Mg2ClBr3 (space group P2/m) by SevenNet-0+D3(BJ) (machine-learned potential) -> Voigt–Reuss–Hill shear modulus 9.32 GPa, isotropic Young's modulus in the Voigt–Reuss–Hill (VRH) scheme 23.54 GPa, Poisson's ratio (Hill) 0.263
Ti4Ta2HfVSi8 (space group Cmmm) by PET-OMat-S (machine-learned potential) -> Voigt–Reuss–Hill shear modulus 55.65 GPa, isotropic Young's modulus in the Voigt–Reuss–Hill (VRH) scheme 147.6 GPa, maximum phonon frequency at Γ (simulation cell) 389.6 1/cm, energy relative to the composition-weighted average of Ti2TaVSi4 and Ti2TaHfSi4 in their Pmmm forms 4.511 meV per atom
Si3GeSn2 (space group Imm2) by PET-MAD-S 1.6 (machine-learned potential) -> Voigt–Reuss–Hill shear modulus 36.27 GPa, isotropic Young's modulus in the Voigt–Reuss–Hill (VRH) scheme 91.58 GPa, Poisson's ratio (Hill) 0.262, theoretical Vickers hardness (Hv, empirical model) 5.477 GPa, longitudinal acoustic velocity (polycrystalline average) 5.095 km/s, transverse sound velocity vt of the polycrystalline aggregate 2.892 km/s
YSc2InN4 (space group P2/m) by PET-MAD-S 1.6 (machine-learned potential) -> Voigt–Reuss–Hill shear modulus 120.6 GPa, isotropic Young's modulus in the Voigt–Reuss–Hill (VRH) scheme 294.6 GPa, Poisson's ratio (Hill) 0.222
Ga3AlN2P2 (space group P3m1) by DFT (PBEsol) -> Voigt–Reuss–Hill shear modulus 62.46 GPa, isotropic Young's modulus in the Voigt–Reuss–Hill (VRH) scheme 158.7 GPa, elastic modulus C11 195.5 GPa, elastic modulus C12 70.46 GPa, elastic modulus C13 66.11 GPa
MgZn3Ge4O12 (space group C2) by SevenNet-l3i5 (machine-learned potential) -> Voigt–Reuss–Hill shear modulus 34.30 GPa, isotropic Young's modulus in the Voigt–Reuss–Hill (VRH) scheme 86.89 GPa, maximum phonon frequency at Γ (simulation cell) 817.8 1/cm, energy relative to the composition-weighted average of MgGeO3 and ZnGeO3 in their C2/c forms 0.396 meV per atom, Poisson's ratio (Hill) 0.267, longitudinal acoustic velocity (polycrystalline average) 4.768 km/s
InGaS2 (space group R3m) by PET-MAD-S 1.6+D3(BJ) (machine-learned potential) -> Voigt–Reuss–Hill shear modulus 20.64 GPa, isotropic Young's modulus in the Voigt–Reuss–Hill (VRH) scheme 51.87 GPa, elastic modulus C11 96.67 GPa, elastic modulus C12 31.12 GPa, elastic modulus C13 13.14 GPa, elastic modulus C33 43.04 GPa
Mn2AuAl (space group Pmmm) by PET-OMat-S (machine-learned potential) -> Voigt–Reuss–Hill shear modulus 55.39 GPa, isotropic Young's modulus in the Voigt–Reuss–Hill (VRH) scheme 140.2 GPa, Poisson's ratio (Hill) 0.266, longitudinal acoustic velocity (polycrystalline average) 4.310 km/s, transverse sound velocity vt of the polycrystalline aggregate 2.436 km/s, elastic-constant Debye temperature TD 328.2 K
Sn3PbSe3S (space group P4/mmm) by vdW-DF2 -> Voigt–Reuss–Hill shear modulus 23.24 GPa, isotropic Young's modulus in the Voigt–Reuss–Hill (VRH) scheme 58.20 GPa, Poisson's ratio (Hill) 0.252, longitudinal acoustic velocity (polycrystalline average) 3.587 km/s, transverse sound velocity vt of the polycrystalline aggregate 2.065 km/s, elastic-constant Debye temperature TD 215.7 K
WMoSe2Te2 (space group P-6m2) by r2SCAN+rVV10 -> Voigt–Reuss–Hill shear modulus 33.38 GPa, isotropic Young's modulus in the Voigt–Reuss–Hill (VRH) scheme 80.35 GPa, elastic modulus C11 164.2 GPa, elastic modulus C12 37.09 GPa
Ni2GeSi (space group Pmc21) by PET-OMat-S (machine-learned potential) -> Voigt–Reuss–Hill shear modulus 56.18 GPa, isotropic Young's modulus in the Voigt–Reuss–Hill (VRH) scheme 149.6 GPa
WMoGe2Si2 (space group C2/m) by PET-OMat-S (machine-learned potential) -> Voigt–Reuss–Hill shear modulus 139.0 GPa, isotropic Young's modulus in the Voigt–Reuss–Hill (VRH) scheme 332.4 GPa